First-principles data

## ZrPtS4 (P2/m)
MACE-MPA-0+D3(BJ) (machine-learned potential) results
heat of formation: -0.92 eV per atom

## Ag4PdNiSn2 (P-4m2)
TPSS results
remark: doubtful: it includes the strain energy of another functional's geometry
heat of formation: -0.13 eV per atom

## SnBiSbTe4 (R3m)
rVV10 results
heat of formation: -0.21 eV per atom

## ordered Hf0.5Zr0.5GeO4 (Pm)
PBE results
heat of formation: -2.46 eV per atom

## Ta2Se5 (Cmmm)
rSCAN results
remark: doubtful: it includes the strain energy of another functional's geometry
heat of formation: -0.48 eV per atom

## Li7Cu2N3 (R-3m)
PBE results
heat of formation: -0.35 eV per atom

## ordered Sn0.25Ge0.375Si0.375 (Pm)
SevenNet-0 (machine-learned potential) results
heat of formation: 0.07 eV per atom

## Ti2Rh (I4/mcm)
PET-MAD-S 1.6 (machine-learned potential) results
heat of formation: -0.51 eV per atom

## AlSb (P63/mmc)
PBE+D4 results
heat of formation: 0.03 eV per atom
expt.: AlSb (zincblende, F-43m): formation enthalpy = -50.4 kJ/mol (298.15 K)

## cubic perovskite PbSnO3
vdW-DF-C09 results
heat of formation: -1.48 eV per atom

## ordered Ca3Si0.5Ge0.5N (Fm-3m)
MACE-MPA-0 (machine-learned potential) results
heat of formation: -0.68 eV per atom

## FePdCo2 (P4/mmm)
PET-OMat-S (machine-learned potential) results
heat of formation: 0.02 eV per atom

## AgLiTcCl6 (R3)
rVV10 results
heat of formation: -1.02 eV per atom

## HfTa2Mo3C6 (Pm)
PET-OMat-S (machine-learned potential) results
heat of formation: -0.35 eV per atom

## Na6CdI8 (Fm-3m)
PBEsol results
heat of formation: -1.29 eV per atom

## SnGe (P-3m1)
PBEsol results
heat of formation: 0.12 eV per atom

## RbZn2BO3Br2 (R32)
r2SCAN results
heat of formation: -1.98 eV per atom

## ordered W0.5Mo0.5S1.5Se0.5 (P3m1)
PBE results
remark: doubtful: it includes the strain energy of another functional's geometry
heat of formation: -0.75 eV per atom

## InGaS2 (P63mc)
PET-OMAD-S+D3(BJ) (machine-learned potential) results
heat of formation: -0.63 eV per atom

## FeTe2 (P-3m1)
rev-vdW-DF2 results
heat of formation: -0.09 eV per atom
expt.: FeTe2 (ε, Pnnm): formation enthalpy = -17.3 kcal/mol (298 K)

## Co3NiSi8 (Pmmm)
r2SCAN results
remark: doubtful: it includes the strain energy of another functional's geometry
heat of formation: -0.43 eV per atom

## In4Al2P3Sb3 (Cm)
PBE results
heat of formation: -0.16 eV per atom

## α-Ti3C2Si
PBE results
heat of formation: -0.87 eV per atom

## Na2TaNbO6 (C2/c)
MACE-MPA-0 (machine-learned potential) results
heat of formation: -2.65 eV per atom